| compound | symmetry | theory | result |
|---|---|---|---|
| Hf2PTe | P63/mmc | r²SCAN | elastic constant (C11) 176 GPa; elastic constant (C12) 74.4 GPa; elastic constant (C13) 81.1 GPa; elastic constant (C33) 194 GPa; elastic constant (C44) 84.7 GPa |
| orthorhombic Y₅Ge₄ | Cmce | r²SCAN | elastic constant (C44) 14.0 GPa; elastic constant (C55) 52.6 GPa; elastic constant (C66) 7.0 GPa |
| monoclinic SrBiSb | P2₁/m | r2SCAN+rVV10 | elastic constant (C46) 0.7 GPa |
| rhombohedral Li₃CaMnN₃ | R-3 | r²SCAN | elastic constant (C11) 208 GPa; elastic constant (C12) 52.1 GPa; elastic constant (C13) 41.1 GPa; elastic constant (C33) 164 GPa; elastic constant (C44) 66.6 GPa; elastic constant (C14) 3.5 GPa |
| hexagonal Ta₂MnSi₃ | P6₃/mmc | r²SCAN | elastic constant (C11) 389 GPa; elastic constant (C12) 154 GPa; elastic constant (C13) 129 GPa; elastic constant (C33) 453 GPa; elastic constant (C44) 157 GPa |
| NiAl2Cr3S8 | R3m | r²SCAN | elastic constant (C11) 160 GPa; elastic constant (C12) 60.8 GPa; elastic constant (C13) 59.8 GPa; elastic constant (C33) 178 GPa; elastic constant (C44) 47.5 GPa; elastic constant (C14) 5.8 GPa |
| BaPd4Pt | Cmmm | r²SCAN | elastic constant (C11) 151 GPa; elastic constant (C12) 90.2 GPa; elastic constant (C13) 90.1 GPa; elastic constant (C22) 178 GPa; elastic constant (C23) 100 GPa; elastic constant (C33) 219 GPa |
| orthorhombic Nb₄Mn₃Fe | Pmmm | r²SCAN | elastic constant (C11) 405 GPa; elastic constant (C12) 132 GPa; elastic constant (C13) 128 GPa; elastic constant (C22) 337 GPa; elastic constant (C23) 188 GPa; elastic constant (C33) 337 GPa |
| monoclinic Ba₆Si₂O | P2₁/c | r²SCAN | elastic constant (C44) 16.7 GPa; elastic constant (C55) 13.0 GPa; elastic constant (C66) 13.9 GPa; elastic constant (C15) 0.4 GPa; elastic constant (C25) 1.0 GPa; elastic constant (C35) -1.9 GPa |
| orthorhombic Y₂IrPdAl₄ | Amm2 | r²SCAN | elastic constant (C11) 148 GPa; elastic constant (C12) 93.1 GPa; elastic constant (C13) 53.2 GPa; elastic constant (C22) 185 GPa; elastic constant (C23) 74.9 GPa; elastic constant (C33) 129 GPa |
| orthorhombic Y₃Pt₂Si₂ | Cmcm | r²SCAN | elastic constant (C44) 72.3 GPa; elastic constant (C55) 78.3 GPa; elastic constant (C66) 53.8 GPa |
| monoclinic Ca₂PtZn | P2₁/m | r²SCAN | elastic constant (C11) 77.5 GPa; elastic constant (C12) 39.7 GPa; elastic constant (C13) 30.9 GPa; elastic constant (C22) 84.0 GPa; elastic constant (C23) 38.1 GPa; elastic constant (C33) 68.1 GPa |